| Formula | System | Functional | Remark | Result | experiment |
|---|---|---|---|---|---|
| CoSi2 on 4H-SiC(0001) | - | r2SCAN with HSE06 band edges | this method failed its lab check | electron barrier 0.61 eV; hole barrier 2.53 eV | CoSi2 on SiC: Schottky barrier for electrons = 1.05 eV (n-type, lightly doped), Schottky barrier for holes = 1.9 eV (p-type, lightly doped) |
| P21/m Nb2Se3(10-1) on I-42d AgGaSe2(110) | - | r2SCAN+rVV10 with HSE06 band edges | this method failed a lab check: a barrier's change between two metals on one substrate | electron barrier 0.17 eV; hole barrier 1.21 eV | - |
| ZnTe(110) covered by Er3Si5 | - | r2SCAN | - | interface energy -0.34 J/m² | - |
| cubic InSb(110)/tetragonal HgCdTe2(100) [zincblende (110)], coincidence cell 2 | - | r2SCAN+rVV10 with HSE06 band edges | not checked against measurements | valence offset (film less substrate) 0.45 eV; conduction offset (film less substrate) 0.10 eV | - |
| ZrO2 with a crystalline W3MoN4 overlayer, with 2 interfacial O atoms per nm² | - | r2SCAN with HSE06 band edges | a learned potential made the glass; doubtful | hole barrier 3.857 eV | - |
| P63mc MgTe(10-10) on F-43m BP(110) | - | r2SCAN+rVV10 | - | work of separation 0.60 J/m²; shortest distance across 2.35 Å; interface dipole -0.04 eV | - |
| Zr substituting for Ti at the interface between C49-TiSi2(010) and Si0.5Ge0.5(001) | impurity sheet density 0.81×10¹⁴ cm⁻² | r2SCAN | an idealized interface; this method failed its lab check | segregation energy (from the interior of C49-TiSi2) -0.45 eV; shift of the electron barrier (doped less clean) 0.01 eV | - |
| Al0.0625Ga0.9375N/In0.375Al0.1875Ga0.4375N heterojunction, (0001) orientation, at the in-plane lattice constant of Mg0.25Zn0.75O | - | HSE06 with spin–orbit coupling | this method failed a lab check: barrier for holes | hole barrier from the first layer into the second -0.182 eV | - |
| zinc-blende BeTe(100)/orthorhombic SrBi2Ta2O9(100) | - | r2SCAN+rVV10 with HSE06 band edges | - | valence offset (film less substrate) 2.57 eV; conduction offset (film less substrate) 1.21 eV | - |
| tetragonal FePt(001)/cubic PbSe(100) | - | r2SCAN+rVV10 | this method failed a lab check: work of separation | work of separation 1.98 J/m² | - |
| amorphous Ti0.8Zr0.2O2 on GaN | - | r2SCAN with hybrid band edges | a learned potential made the glass | hole barrier 0.863 eV | - |
| diamond(001) covered by NiAs | - | r2SCAN | - | interface energy 3.66 J/m² | - |